Computed values

CaLa2Pd3 (P4/mmm), Sr substituting for La, 1 in 8 / r2SCAN / substitution energy 0.30 eV
hexagonal Ni$_2$Si (dinickel silicide) (P$\bar{6}$2m), (10$\bar{1}$0) face, 22.1 Å film / r2SCAN / mean distance to the nearest neighbour 2.316 Å / distance between the film's outermost nuclei 20.54 Å / shortest distance between two atoms 2.271 Å
monoclinic SrCuBiSe$_3$ (P2$_1$/m), (0 1 0) face, 4.1 Å film / PBEsol / ionization potential 4.63 eV
tetragonal Ga$_2$AlNP$_2$ (I$\bar{4}$m2) / HSE06 / theoretical smallest direct gap 1.450 eV
monoclinic KHS (potassium hydrosulfide) (Cc) / DSH / theoretical band gap 6.41 eV
BeLa3AlS7 (P63), P substituting for S (site 1 of 3), 1 in 28 / r2SCAN+rVV10 / substitution energy 3.62 eV
orthorhombic BaSn$_2$Te$_3$ (Pmc2$_1$), $\mathrm{V_{Ba}}$ (q = 0) center, 24-atom cell, from the pure elements / LDA (remark: doubtful: it includes the strain energy of another functional's geometry) / defect formation energy 4.65 eV
LaGaAl3 (I4mm) / r2SCAN+D4 / density of states within about 0.4 eV of the Fermi level 0.442 states/eV per atom